First-principles data

neutral hydrolysis in water of the Si–C linkage in SiF3–CH2NH2 (cluster model of a low-k film as made or after plasma exposure), pure water, 3 explicit water molecules added, via the associative pathway by PBE0-D3(BJ)/SMD//B3LYP-D4 (remark: this method missed its lab check) -> Gibbs free energy of the reactant complex relative to the separated reactants at 25 °C 15.9 kJ/mol, activation free energy ΔG‡ from the isolated reactants to TS1 at 25 °C (H transfer with formation of the Si-O bond) 25.9 kJ/mol, relative Gibbs energy of intermediate 1 (adduct, 25 °C, separated reactants = 0) -55.1 kJ/mol, ΔG‡(TS2) with respect to the separated reactants for Si–O bond formation at 25 °C -13.3 kJ/mol, ΔG of the second intermediate vs. separated reactants (adduct, 25 °C) -13.5 kJ/mol, G_rel(TS3) referenced to separated reactants, Si-C bond cleavage plus H transfer, 25 °C 80.1 kJ/mol